First-principles data

Within r2SCAN+rVV10, molybdenum(110) on tantalum(110) is found to have a work of separation (WoS) of 5.51 J/m², a shortest interfacial contact distance of 2.56 angstrom and a contact potential of -0.201 eV. P63mc GaN(0001)A on P-3m1 ZrS2(0001) was studied in r2SCAN+rVV10, where its work of separation (WoS) equals 1.36 J/m², its shortest interfacial contact distance equals 1.68 angstrom and its interface dipole equals -0.750 eV.